Calculated properties

Ti5Ru in Cmmm, #65
functional: AM05
remark: doubtful: it includes the strain energy of another functional's geometry
formation energy: -0.24 eV per atom

LaYS2 in P4/mmm, #123
functional: HSE06
formation energy: -2.23 eV per atom

Mg4NiRh in Cmmm
functional: LDA
formation energy: -0.26 eV per atom

Y2PdCdAl4 in Amm2, #38
functional: AM05
remark: doubtful: it includes the strain energy of another functional's geometry
formation energy: -0.54 eV per atom

AuAlS2 in Pccm
functional: LDA
remark: doubtful: it relaxed to a cell whose proportions differ from the given one's by over 8%
formation energy: -0.77 eV per atom

Y2VPO8 in I-4m2, #119
functional: PBEsol
formation energy: -3.11 eV per atom

AlB4N5 in Imm2
functional: PET-OMat-S (machine-learned potential)
formation energy: -1.11 eV per atom

BaSrCa4P4 in C2/m, #12
functional: AM05
formation energy: -1.17 eV per atom

CsNaAuBi in Ama2, #40
functional: PET-OMAD-S (machine-learned potential)
formation energy: -0.33 eV per atom

NiRh2Zn3 in P4/mmm, #123
functional: BEEF-vdW
formation energy: -0.36 eV per atom

H2InI5 in P1, #1
functional: r2SCAN+D3(BJ)
formation energy: -0.52 eV per atom

SrLu2S4 in Fd-3m, #227
functional: PBEsol
formation energy: -2.05 eV per atom

ordered Hf0.5Ti0.5B2 in P6/mmm, #191
functional: PBEsol
formation energy: -1.10 eV per atom

Hf4AuC2S in P-6m2, #187
functional: BEEF-vdW
formation energy: -1.04 eV per atom

ordered SiSe0.5S1.5 in C2, #5
functional: PET-OMAD-S+D3(BJ) (machine-learned potential)
formation energy: -0.67 eV per atom

Ta2PdAuAl2 in C2/m, #12
functional: r2SCAN+rVV10
formation energy: -0.38 eV per atom